{"formula": "TaV2Ni6Mg3", "sg": "Cmmm", "xc": "r2SCAN", "ρ [g/cc]": 7.519, "⟨d_NN⟩ [angstrom]": 2.533, "a-axis length [angstrom]": 3.843, "b lattice parameter [angstrom]": 11.50, "lattice parameter c [angstrom]": 7.076, "⟨d⟩ from the Mg site to its 12 NNs [angstrom]": 2.677}
{"formula": "orthorhombic Au4AgGa", "sg": "Cmmm", "xc": "r2SCAN", "ρ [g/cc]": 15.48, "⟨d_NN⟩ [angstrom]": 2.791, "a-axis length [angstrom]": 4.804, "b lattice parameter [angstrom]": 9.066, "lattice parameter c [angstrom]": 4.756, "⟨d⟩ from the Ga site to its 14 NNs [angstrom]": 3.004}
{"formula": "La4Ga3", "sg": "R-3", "xc": "r2SCAN", "ρ [g/cc]": 6.485, "⟨d_NN⟩ [angstrom]": 3.190, "a-axis length [angstrom]": 14.12, "lattice parameter c [angstrom]": 6.806, "⟨d⟩ from the Ga site to its 14 NNs [angstrom]": 3.588}
{"formula": "4H-SiC", "case": "started as P63mc", "expt.": "density = 3.21 g/cm³ (4-layer polytype, ceramic, sintered, mixed 4H/6H, powder with 0.6 wt% O), a = 3.081, c = 10.085 Å (4H)", "xc": "PBEsol", "ρ [g/cc]": 3.221, "⟨d_NN⟩ [angstrom]": 1.885, "a-axis length [angstrom]": 3.078, "lattice parameter c [angstrom]": 10.08, "shortest Si nearest-neighbor distance [angstrom]": 1.883}
{"formula": "tetragonal CaRh2Sn7", "sg": "I4/mmm", "xc": "r2SCAN", "ρ [g/cc]": 7.669, "⟨d_NN⟩ [angstrom]": 2.852, "a-axis length [angstrom]": 4.593, "lattice parameter c [angstrom]": 22.11, "⟨d⟩ from the Rh site to its 8 NNs [angstrom]": 2.766}
{"formula": "cubic NbAlF3", "sg": "Pm-3m", "xc": "r2SCAN", "ρ [g/cc]": 3.801, "⟨d_NN⟩ [angstrom]": 2.306, "a-axis length [angstrom]": 4.259, "⟨d⟩ from the Al site to its 12 NNs [angstrom]": 3.012}
{"formula": "TaWCo3Ni3", "sg": "Amm2", "xc": "r2SCAN", "ρ [g/cc]": 12.88, "⟨d_NN⟩ [angstrom]": 2.475, "a-axis length [angstrom]": 4.121, "b lattice parameter [angstrom]": 5.109, "lattice parameter c [angstrom]": 8.786, "⟨d⟩ from the W site to its 12 NNs [angstrom]": 2.548}
{"formula": "SrCdYTaO6", "sg": "F-43m", "xc": "HSE06", "ρ [g/cc]": 6.756, "⟨d_NN⟩ [angstrom]": 2.162, "a-axis length [angstrom]": 8.225, "⟨d⟩ from the Cd site to its 6 NNs [angstrom]": 2.164}
{"formula": "Mg2YWO6", "sg": "R3", "xc": "r2SCAN", "ρ [g/cc]": 6.088, "⟨d_NN⟩ [angstrom]": 2.016, "a-axis length [angstrom]": 5.316, "lattice parameter c [angstrom]": 13.95, "⟨d⟩ from the Y site to its 6 NNs [angstrom]": 2.300}
{"formula": "rhombohedral MnGeTe3", "sg": "R-3", "case": "spins alternating (0001) planes", "xc": "rev-vdW-DF2", "ρ [g/cc]": 6.223, "⟨d_NN⟩ [angstrom]": 2.633}
{"formula": "trigonal SrCoAlO6", "sg": "P-31c", "xc": "r2SCAN", "ρ [g/cc]": 3.959, "⟨d_NN⟩ [angstrom]": 1.904, "a-axis length [angstrom]": 4.903, "lattice parameter c [angstrom]": 10.86, "⟨d⟩ from the Al site to its 6 NNs [angstrom]": 1.878}
{"formula": "orthorhombic MnCr6Al6", "sg": "Immm", "xc": "r2SCAN", "ρ [g/cc]": 4.835, "⟨d_NN⟩ [angstrom]": 2.532, "a-axis length [angstrom]": 4.934, "b lattice parameter [angstrom]": 8.531, "lattice parameter c [angstrom]": 8.630, "average first-shell bond length around the Al site [angstrom]": 2.704}